Simulation summary

Crystal & System & Functional & Remark & Result \\
\hline
OH-covered amorphous InGaZnO₄ (6.9 nm⁻²) & etch step *In + *OH + HF(g) + H2O(g) → *In-F + H2O(g) + H2O(g) (HF turning OH into H2O, with H2O as the proton's relay, with its F going to In), cell area 1.16 nm² & ωB97M-V//r2SCAN+rVV10 & not checked against measurements; a barrierless path may exist; a higher saddle may lie on the way; one patch of a glass that a learned potential made; the saddle covers only a later part of the step; the surface is metastable, as it has a lower form & energy barrier from the adsorbed state 0.16 eV; E_TS − E_separated reactants -1.39 eV; highest overall barrier between any state and a later state, with the desorption step counted 1.16 eV \\
noncrystalline SiO₂ with a surface Si-CH₃ concentration of 4.1 per nm² & reaction Mo(CO)6 → Mo(CO)5* + CO, supercell area of 1.45 nm² & optB88-vdW//r2SCAN+rVV10 & r2SCAN+rVV10 missed its lab check on barriers; may include the release of crowding strain; one patch of a glass that a learned potential made; the slab may have a lower form & reaction barrier from the adsorbed state 1.30 eV; energy of the transition state with respect to the separated reactants 0.59 eV \\
amorphous Si3N4 with 4.3 NH2 and 4.3 NH per nm² & reaction Mo(CO)6 → MoC6O6(NH2)* (in which the surface's Si-N bond parts, with what it took from the surface in brackets), 1.16 nm² cell & ωB97M-V//r2SCAN+rVV10 & r2SCAN+rVV10 missed its lab check on barriers; its edge-sharing tetrahedra may be unusually reactive; one patch of a glass that a learned potential made; the slab has a lower form & reaction barrier from the adsorbed state 1.77 eV; energy of the transition state with respect to the separated reactants 1.17 eV \\
H-free amorphous silicon oxycarbide with 9 at.% C (Si₄₂C₁₀O₆₄ model) & reaction Si-C + NH3 → Si-NH2 + H-C of one molecule with one Si-C bond, for the bond with the lowest-lying transition state identified & r2SCAN on r2SCAN+rVV10 geometries & barely checked against measurements; the glass is a bond-switching model; probably about 0.2 eV too low, to judge by coupled cluster on molecules & reaction barrier measured from the molecule's most stable state beside the bond 0.96 eV \\
H-covered Si(100)-(2×1) at 1 ML (one H per dimer atom) & reaction Si-H* + SiH2I2 → Si-SiH2I* + HI (ligand exchange on a hydrogen-ended surface), surface supercell of 1.18 nm² & RPBE//r2SCAN+rVV10 & not checked against measurements & energy barrier measured from the adsorbed state 1.92 eV; E_TS − E(separated reactants) 2.24 eV; reverse activation barrier measured from the adsorbed final state 1.39 eV; energetic span δE, max(E_j − E_i) with state j after state i, desorption included 2.24 eV \\
bare Cu(111) & reaction C5HF6O2* + H2O → Hhfac + OH* at a full inhibitor layer of hexafluoroacetylacetone (enol) (bound by Hhfac → C5HO2F6* + ½ H2; 2.7 per nm²), 1.48 nm² cell & r2SCAN+rVV10 & this method missed its lab check on layers' densities and losses; includes a rearrangement of the surface & reaction barrier from the adsorbed state 0.74 eV \\
Ge(001) surface with a 2×1 surface unit cell and Cl termination & reaction Si (second layer) + Ge (top layer) → Si (top layer) + Ge (second layer) (direct exchange between the top two layers; the two bonded atoms swap places directly, with no adatom or vacancy to help), surface supercell of 2.56 nm² & RPBE//r2SCAN+rVV10 & not checked against measurements & activation barrier 2.30 eV; E_a,rev 2.63 eV \\
adsorbate-free MgO(100) & etch step *MgBr + HBr(g) → *MgBr-Br + H (on 1 O) (HBr splitting its H-Br bond; once the site has reacted with 1 HBr), in-plane cell area of 1.41 nm² & RPBE//r2SCAN+rVV10 & not checked against measurements; a barrierless path may exist; a lower path may exist & activation energy E_a with respect to the adsorbed reactant state 0.36 eV; energy of the transition state with respect to the infinitely separated reactants 0.08 eV \\
H/O/TiN(111) with a full O layer on the next-layer N sites and an H:O ratio of 1:3, H sitting on O & reaction C5H13O2Si* + H* → C3H8 + C2H6O2Si* at a full inhibitor layer of trimethoxy(propyl)silane (bound by Si(nPr)(OMe)3 + H* → SiC5H13O2* + CH4O; 1.8 per nm²), supercell area of 1.62 nm² & RPBE//r2SCAN+rVV10 & r2SCAN+rVV10 missed its lab check on layers' densities and losses; a higher saddle may lie on the way & activation energy 1.86 eV \\
Pt(111), with a quarter layer of O in fcc hollows (2×2) & reaction RuCp2 → C10H9Ru* + H* (dissociative adsorption), surface supercell of 1.07 nm² & RPBE//r2SCAN+rVV10 & r2SCAN+rVV10 missed its lab check on barriers; a higher saddle may lie on the way; its electronic state is in doubt; the saddle covers only a later part of the step & energy barrier measured from the start of the path 0.05 eV; E_TS − E(separated reactants) 0.87 eV; E_a,rev -0.03 eV; energetic span of the reaction path (largest rise from any state to a later one) 0.90 eV \\
hydroxylated alpha-Al₂O₃ (0001) surface with 15.3 bridging OH groups per square nanometre & reaction O-H* + O-SiMe2(NMe2)* → (O)2SiMe2* + HNMe2 (later ligand exchange; following O-H* + SiMe2(NMe2)2 → O-SiMe2(NMe2)* + HNMe2; the grafted Si is bonded to one O of the surface), surface supercell of 1.37 nm² & RPBE//r2SCAN+rVV10 & r2SCAN+rVV10 missed its lab check on barriers & activation barrier 1.06 eV; reverse activation barrier measured from the adsorbed final state 1.24 eV \\
GeS₂ glass & reaction Ge-S + HF → Ge-F + H-S of one molecule with one Ge-S bond, one bond selected for low E_TS, r = 2.25 Å, CN(attacked Ge) = 4 S, CN(leaving S) = 2 Ge, θ(Ge–S–Ge) = 104° & r2SCAN+rVV10 & barely checked against measurements; a learned potential made the glass; other bonds change too; probably about 0.2 eV too low, to judge by coupled cluster on molecules; the highest of 2 saddles; a higher saddle may lie on the way & reaction barrier measured from the molecule's most stable state beside the bond 0.18 eV \\